With DFT-r2SCAN, we obtain for Ra4ZrRu3O12 (R-3m) a distance to the next valence band of its spin of 0.00 eV.
With r2SCAN+U+rVV10, we obtain for NaCa2CrCl8 (P2/m) a distance to the next valence band of its spin of 0.00 eV.